Calculated properties

When C_i in baddeleyite-type HfO2 (electrically neutral) is calculated with r2SCAN meta-GGA (remark: its structure depends on the supercell's size), the on-site force constant of C (softest direction) is 7.2 eV/Å², the on-site force constant of C (intermediate direction) is 21.8 eV/Å² and the on-site force constant of C (stiffest direction) is 32.8 eV/Å².

We ran HSE06 hybrid DFT on C_i in zinc-blende GeSi (ordered configuration, +1 charge state, spin moment 1 μB) (remark: from a small supercell, whose images affect the defect strongly) and found that its on-site force constant of C (softest direction) is 3.5 eV/Å², its on-site force constant of C (intermediate direction) is 22.1 eV/Å² and its on-site force constant of C (stiffest direction) is 28.4 eV/Å².